DFT results

With rev-vdW-DF2, we obtain for SiI on Si-terminated Mo5Si3(110) a net atoms-in-molecules (AIM) charge of the adsorbate of -0.10 e, a work function change upon adsorption at one adsorbate per 1.01 nm² of -0.07 eV and a largest harmonic frequency of the adsorbed species of 468 1/cm. Calculations on an In atom (with a share of the trapped electrons; neighbours O at 2.14, 2.21 and 2.30 Å; nearest metal Zn at 2.83 Å; 2.73 Å from the defect) at interstitial H (charge -1; as a hydroxyl; nearest metals Zn at 2.5 Å, Zn at 2.5 Å, Zn at 2.6 Å, In at 2.7 Å and In at 2.7 Å) in amorphous In-Ga-Zn oxide (In:Ga:Zn = 2:1:3) with LAK ΔSCF on r2SCAN geometries (remark: not checked against measurements; a learned potential made the glass; metals trap two of the electrons, and in HSE06 such forms are almost never as stable as charge +1; includes a lasting rearrangement of the glass; without the cell's charged background, about 0.2 eV higher per unit of positive charge) yield an In 3d XPS binding energy shift vs. the mean over In atoms in the defect-free film of -0.39 eV. With r2SCAN+rVV10//rev-vdW-DF2, we obtain for the reaction AlH2(N(CH3)3)* → AlH(N(CH3)3)* + H* on Al/Ni-terminated NiAl(110) (remark: the same calculation in rev-vdW-DF2 missed its lab check) a forward activation barrier from the adsorbed reactant of 0.15 eV. With DFT-r2SCAN, we obtain for an O atom (bonded to 4 In; 2.92 Å from the defect) at an O vacancy holding one H (charge +1; as H on metal; the missing O was bonded to 3 In; nearest metals In at 2.1 Å, In at 2.3 Å, In at 3.1 Å, In at 3.7 Å and In at 3.9 Å) in a-In2O3 (remark: such values missed their lab check; a learned potential made the glass; includes a lasting rearrangement of the glass) a ¹⁷O C_Q of -3.19 MHz and an EFG asymmetry parameter η of 0.44. With DFT (LDA), we obtain for ZnO in the B1 (NaCl) phase (stress-free, space group Fm-3m, pseudocubic axes a ≤ b ≤ c, single domain at 0 K and fixed strain) (remark: not checked against measurements) a c-axis large-signal dielectric constant κ for a ±1 MV/cm field swing of 24.1, an induced polarization along c at 1 MV/cm of 2.04 μC/cm² and a volumetric capacitive energy density at 1 MV cm⁻¹ along c of 1.02 J/cm³. With HSE06 on r2SCAN geometries, we obtain for Mo diffusion via vacancies in MoN [Pnma, orthorhombic] (self-diffusion, lattice parameters b < c < a) (remark: not checked against measurements; the perfect host can distort, which makes this less sure; a lower path may be missing; a hybrid on so coarse a k-mesh is unreliable in a metal; activation energies built on it missed their lab check) a migration energy for three-dimensional diffusion of 2.50 eV. Calculations on a single gas-phase pair of neutral As and Kr atoms (lowest-energy state found, μ > 0 for Kr(δ+) polarity) with scalar-relativistic r2SCAN yield a dipole moment at a separation of 0.7 Å of 2.36 D, a dipole moment at a separation of 0.8 Å of 2.62 D, a dipole moment at a separation of 0.9 Å of 2.85 D, a dipole moment at a separation of 1 Å of 3.07 D, a dipole moment at a separation of 1.1 Å of 3.27 D and a dipole moment at a separation of 1.2 Å of 3.46 D. With RPBE//rev-vdW-DF2, we obtain for RuF5 on CsCl-structured RuSi(110), mixed Ru/Si termination (remark: the same calculation in rev-vdW-DF2 missed its lab check on binding energies; some starts fell apart, so it may be short-lived) a harmonic Gibbs free energy of adsorption at 10 Pa and 200 °C of -1.94 eV, a harmonic Gibbs free energy of adsorption at 10 Pa and 300 °C of -1.70 eV and a harmonic Gibbs free energy of adsorption at 10 Pa and 400 °C of -1.46 eV.